DFT results

C₂₄H₃₀N₄O₆P₂ (space group No. 2) by r2SCAN+rVV10 -> elastic constant (C45) 5.2 GPa, elastic constant (C46) 3.2 GPa, elastic constant (C56) 4.1 GPa
AsTeSe₂ (space group No. 1) by r2SCAN+rVV10 -> elastic constant (C24) -2.4 GPa, elastic constant (C25) 0.5 GPa, elastic constant (C26) 4.5 GPa, elastic constant (C34) 1.1 GPa, elastic constant (C35) -2.5 GPa, elastic constant (C36) 2.0 GPa